According to r2SCAN, tetragonal MgZr2Ga [P4/mmm, no. 123] has a minimum magnesium–zirconium bond distance d_min of 3.03 Å and a minimum zirconium–gallium bond distance d_min of 3.03 Å.
According to r2SCAN, orthorhombic Mg3Rh5 [Cmmm, no. 65] has a minimum magnesium–rhodium bond distance d_min of 2.63 Å and a distance between nearest rhodium atoms of 2.65 Å.
According to r2SCAN+rVV10, Cu2BeGeTe4 [I-4] has a minimum beryllium–tellurium bond distance d_min of 2.44 Å, a minimum copper–tellurium bond distance d_min of 2.55 Å and a minimum germanium–tellurium bond distance d_min of 2.63 Å.
At the r2SCAN level, monoclinic Eu5O4(SeO3)2Br3 [C2/m, no. 12] shows a minimum selenium–oxygen bond distance d_min of 1.67 Å, a minimum europium–oxygen bond distance d_min of 2.27 Å and a minimum europium–bromine bond distance d_min of 3.07 Å.
At the r2SCAN level, orthorhombic La3AgSn2 [Pnma, no. 62] shows a minimum silver–tin bond distance d_min of 2.85 Å, a minimum lanthanum–silver bond distance d_min of 3.25 Å and a minimum lanthanum–tin bond distance d_min of 3.33 Å.
At the r2SCAN+rVV10 level, monoclinic TiTaF [Cm, no. 8] shows a minimum titanium–fluorine bond distance d_min of 2.06 Å and a minimum titanium–tantalum bond distance d_min of 2.77 Å.
According to r2SCAN, Ti8RhCu3 [P4/mmm] has a minimum titanium–rhodium bond distance d_min of 2.66 Å and a minimum titanium–copper bond distance d_min of 2.68 Å.
According to r2SCAN, monoclinic Sc4Cr2Ga3C3 [C2/c, no. 15] has a minimum chromium–carbon bond distance d_min of 1.99 Å, a minimum scandium–carbon bond distance d_min of 2.26 Å and a distance between nearest gallium atoms of 2.55 Å.
At the r2SCAN+rVV10 level, Ce2SbBr2 [P-3m1] shows a minimum cerium–bromine bond distance d_min of 3.08 Å and a minimum cerium–antimony bond distance d_min of 3.15 Å.
According to r2SCAN, tetragonal VMnIr6 [P4/mmm, no. 123] has a distance between nearest iridium atoms of 2.67 Å, a minimum vanadium–iridium bond distance d_min of 2.68 Å and a minimum manganese–iridium bond distance d_min of 2.70 Å.
According to r2SCAN, tetragonal Zr4InSn [P4/mcc, no. 124] has a distance between nearest indium atoms of 2.85 Å, a distance between nearest tin atoms of 2.85 Å and a distance between nearest zirconium atoms of 2.93 Å.
At the r2SCAN+U level, RbFe3(CO3)4 [C2] shows a minimum carbon–oxygen bond distance d_min of 1.25 Å, a minimum iron–oxygen bond distance d_min of 1.96 Å and a minimum rubidium–oxygen bond distance d_min of 2.66 Å.